DFT results

WNiB2 [Pnma], (210) surface, no spin; r2SCAN; surface energy 2.48 J m⁻²